First-principles data

PBE0-D3(BJ)//ωB97X-D3(BJ) predicts that the oxidative addition [Ir(Me-amd)(CO)₂] + CH₃OH → [IrH(Me-amd)(CH₃O)(CO)₂] in the gas phase (Me-amd: N,N'-dimethylacetamidinate) (remark: the same calculation in ωB97M-V missed its lab check on activation energies) has an activation enthalpy ΔH‡ at 298 K for the singlet pathway from isolated reactants of 147.1 kJ/mol.

PW6B95-D3(BJ)//ωB97X-D3(BJ) gives the gas-phase ligand exchange Al(CH3CH(CH3)O)(CH3)2 + SiCl(CH3)3 → Al(CH3CH(CH3)O)(CH3)Cl + Si(CH3)4 (remark: not checked against measurements) an activation enthalpy ΔH‡ at 298 K for the singlet pathway from isolated reactants of 72.3 kJ/mol.

PW6B95-D3(BJ)//ωB97X-D3(BJ) gives the gas-phase ligand exchange SiH3I + AlH3 → SiH4 + AlH2I (remark: not checked against measurements) an activation enthalpy ΔH‡ at 298 K for the singlet pathway from isolated reactants of -5.0 kJ/mol.

ωB97M-V//ωB97X-D3(BJ) gives the gas-phase abstraction by NH₂ from Co(acetylacetonate)2, giving Co(CH₃C(O)CHC(CH₂)O)(acetylacetonate) + NH₃ (acac: acetylacetonate) (remark: this method missed its lab check on activation energies) an activation enthalpy at 298 K (from separated reactants, quintet path) of 27.1 kJ/mol.

CCSD(T)//ωB97X-D3(BJ) gives the protolytic elimination of HCl from MoOCl₄ + HBr to form MoOBrCl₃ in the gas phase (remark: the same calculation in ωB97M-V missed its lab check on activation energies; its basis overbinds saddles with such heavy atoms, so the barrier is probably too low) an activation enthalpy ΔH‡ at 298 K for the singlet pathway from isolated reactants of 32.7 kJ/mol.

ωB97M-V//ωB97X-D3(BJ) gives the gas-phase Rh(hfac)(CO) + CH₃CH₂I oxidative addition yielding Rh(C₂H₅)(hfac)I(CO) (hfac: hexafluoroacetylacetonate) (remark: this method missed its lab check on activation energies; backside and radical paths weren't searched) an activation enthalpy ΔH‡ at 298 K for the singlet pathway from isolated reactants of -37.0 kJ/mol.

r2SCAN-D4//ωB97X-D3(BJ) predicts that the gas-phase protolysis Mo((CH3)3CN)2(N(CH3)2)2 + CH3OH → Mo((CH3)3CN)2(N(CH3)2)(CH3O) + HN(CH3)2 (remark: the same calculation in ωB97M-V missed its lab check on activation energies) has an activation enthalpy ΔH‡ at 298 K for the singlet pathway from isolated reactants of -4.8 kJ/mol.

r2SCAN-D4//ωB97X-D3(BJ) gives the protolytic elimination of HCl from GeCl₄ + (CH₃)₂NNH₂ to form GeCl₃NHN(CH₃)₂ in the gas phase (remark: the same calculation in ωB97M-V missed its lab check on activation energies) an activation enthalpy ΔH‡ at 298 K for the singlet pathway from isolated reactants of 47.6 kJ/mol.

PW6B95-D3(BJ)//ωB97X-D3(BJ) gives the protolytic elimination of HF from WClF₅ + HCl to form WCl₂F₄ in the gas phase (remark: the same calculation in ωB97M-V missed its lab check on activation energies) an activation enthalpy ΔH‡ at 298 K for the singlet pathway from isolated reactants of 100.4 kJ/mol.

PW6B95-D3(BJ)//ωB97X-D3(BJ) gives the protolytic elimination of HCl from Hf(CH₃O)Cl₃ + CH₃OH to form Hf(CH₃O)₂Cl₂ in the gas phase (remark: the same calculation in ωB97M-V missed its lab check on activation energies; the saddle lies below the separated products) an activation enthalpy ΔH‡ at 298 K for the singlet pathway from isolated reactants of 8.2 kJ/mol.

ωB97M-V//ωB97X-D3(BJ) predicts that the protolytic elimination of HF from WOF₃I + HI to form WOF₂I₂ in the gas phase (remark: this method missed its lab check on activation energies) has an activation enthalpy ΔH‡ at 298 K for the singlet pathway from isolated reactants of 52.3 kJ/mol.

PBE0-D3(BJ)//ωB97X-D3(BJ) predicts that the homogeneous gas reaction MoO₂Cl₂ + HF → MoO(OH)Cl₂F (addition route) (remark: not checked against measurements) has an activation enthalpy ΔH‡ at 298 K for the singlet pathway from isolated reactants of 53.2 kJ/mol.

CCSD(T)//ωB97X-D3(BJ) predicts that the metathesis reaction RuF₅ + GeH₄ → RuHF₄ + GeH₃F in the gas phase (remark: not checked against measurements; its basis overbinds saddles with such heavy atoms, so the barrier is probably too low) has a quartet-path enthalpy barrier at 298 K measured from the separated reactants of -44.4 kJ/mol.

r2SCAN-D4//ωB97X-D3(BJ) predicts that the metathesis reaction TiI₄ + GeH₄ → TiHI₃ + GeH₃I in the gas phase (remark: not checked against measurements) has an activation enthalpy ΔH‡ at 298 K for the singlet pathway from isolated reactants of 126.4 kJ/mol.

ωB97M-V//ωB97X-D3(BJ) gives the silylation channel of the gas-phase Ta(CH₃O)₅ + Si₂H₆ reaction leading to Ta(CH₃O)₄(SiH₃) + SiH₃OCH₃ (remark: not checked against measurements) an activation enthalpy ΔH‡ at 298 K for the singlet pathway from isolated reactants of 75.1 kJ/mol.

r2SCAN-D4//ωB97X-D3(BJ) gives the gas-phase abstraction Mo(PhEt)2 + CH3 → Mo(cyclo[C(CH2CH2)CHCHCHCHCH])(PhEt) + CH4 (PhEt: ethylbenzene) (remark: the same calculation in ωB97M-V missed its lab check on activation energies) an enthalpy barrier at 298 K with respect to the free reactants on the doublet potential energy surface of 38.0 kJ/mol.